At the r²SCAN level, trigonal Fe3Al2Ge (P-3m1) shows a largest local moment of 1.97 μ_B, a μ_0M_s of 0.00 T and an absolute DOS spin polarization at E_F of 0.00 %.
According to r²SCAN, tetragonal Ba5AlI4 (I4/m) has a calculated density of 4.53 g/cm^3, an E_hull (compound itself excluded from the hull) of 4 meV per atom, a cohesive energy (E_coh) of 3.21 eV/atom and a DOS at the Fermi level of 0.34 per eV per atom.
At the r²SCAN+rVV10 level, orthorhombic ScInS3 (Cmc2_1) shows a calculated density of 3.65 g/cm^3, an E_hull (compound itself excluded from the hull) of 52 meV per atom and a cohesive energy (E_coh) of 4.66 eV/atom.
At the r²SCAN level, rhombohedral BiZnO3 (R3) shows a calculated E_gap of 0.8 eV.
According to r²SCAN+rVV10, cubic Hg3CdTe4 (P-43m) has a calculated density of 7.31 g/cm^3, an E_hull (compound itself excluded from the hull) of 4 meV per atom, a cohesive energy (E_coh) of 1.92 eV/atom and a DOS at the Fermi level of 0.00 per eV per atom.
At the r²SCAN, for the best-conducting or the mean polarisation level, cubic GaNb3N4 (Pm-3m) shows a lowest plasmon energy ħω_p (highest-conductivity or averaged polarization) of 3.33 eV.
According to r²SCAN, MgMn2As2 (P-3m1) has a net magnetic moment μ of 0.0 μ_B/atom.
According to r²SCAN+rVV10, CuZn2InSe4 (I-42m) has a compression modulus of 66 GPa.